Simulation summary

According to r²SCAN, the (11-23) facet of rhombohedral MnFe3Si4 (space group R3) has a surface energy per unit area of 1.97 J/m2.

According to r²SCAN+U+rVV10, monoclinic In2V2O7 (space group C2/m) has a mean atomic volume of 13.2 Å³ per atom.

At the PBEsol+DMFT at 600 K with a fixed double counting level, monoclinic Gd2Mn2C3 (space group C2/m) (double counting: fixed, bands: pbesol, kelvin: 600) (remark: with mostly assumed scattering) shows a paramagnetic-state power factor at 600 K from dynamical mean-field theory of 0.3 μW/(cm K²) and a κ_el (DMFT, PM phase, T = 600 K) of 12.9 W m-1 K-1.

According to derived from AMSET without the carriers' screening of phonons (r²SCAN's bands fitted to HSE06's, with spin-orbit coupling), and from the phonons' Boltzmann equation (r²SCAN+rVV10), hexagonal antiperovskite Ba3SbN has a figure of merit zT at 900 K and optimal hole doping, with κ_l scaled from its 300 K value of 0.55.